Simulation summary

Ge4 Si7 Sn3 (Cm, No. 8), V_Si⁰ (site 3 of 7), 42-atom cell | r²SCAN | calculated HOMO-LUMO energy gap ΔE_HL: 0.000 eV
Ba1 Cu2 Ge1 S4 (P3121, No. 152), H_i⁰, 24-atom cell | LDA (remark: doubtful: the moment doesn't fit the electron count, so bands are partly filled on this k-mesh) | total spin moment m_s of the cell: 0.530 μB | largest atomic spin magnetic moment: 0.097 μB
SiSe2 (I-42d) | DD-RSH-CAM | calculated bandgap energy: 3.72 eV; vs experiment: SiSe2 (phase not stated): band gap = 2.4 eV
Hg1 Mg3 O2 S2 (C2, No. 5) | PBEsol | harmonic mean of the directional hole effective masses: 3.489 mₑ | polycrystalline shear modulus in the Voigt-Reuss-Hill approximation: 22.51 GPa | Young's modulus (Voigt–Reuss–Hill average): 61.65 GPa | highest phonon frequency at q = 0 for the cell used in the calculation: 552.7 cm-1 | alloy formation enthalpy from the I-42d parent compounds Hg2OS and Mg2OS: -22.06 meV/atom | Hill-averaged Poisson ratio: 0.369
In3 Pt2 Sr1 (Cmcm, No. 63) | r²SCAN | a-axis lattice constant: 10.36 angstrom | lattice parameter b: 9.008 angstrom | lattice constant c: 5.811 angstrom | crystal density: 10.07 g/cc | mean nearest-neighbour (NN) spacing: 2.839 angstrom | shortest interatomic distance: 2.719 angstrom
Au2 Ba1 Ca2 (I4/mmm, No. 139), Ga_Au, 1 in 10 | PBEsol | density of states within about 0.4 eV of the Fermi energy: 0.817 states/eV per atom
Ni6 Sn1 Te2 (I4mm, No. 107), (100) surface, 7.5 Å film | r²SCAN | mean nearest-neighbour (NN) spacing: 2.458 angstrom | extent of the slab's atomic coordinates along the surface normal: 6.660 angstrom | shortest interatomic distance: 2.352 angstrom
BaHfSe3 (Cmcm), (110) surface, 10.0 Å film | HISS+SOC | calculated bandgap energy: 2.51 eV
Al2 C3 Nb2 Ti3 (R-3m, No. 166), Ti_Nb⁰, 40-atom cell, from the pure elements | PBEsol | E_f: -0.29 eV
Ca1 Cu1 O4 Pt1 (Imma, No. 74), V_Pt⁰, 28-atom cell | PBEsol+DMFT | long-time d-shell moment in the paramagnet (maximum over sites): 0.227 μB | maximum instantaneous local moment of a d shell: 0.801 μB
Al1 Ga4 P3 Sb2 (Cm, No. 8), (010) surface, 8.1 Å film | r²SCAN | electron affinity (EA): 4.01 eV
SrPdAuAs2 (P4/nmm) | PBEsol | bulk modulus K: 94 GPa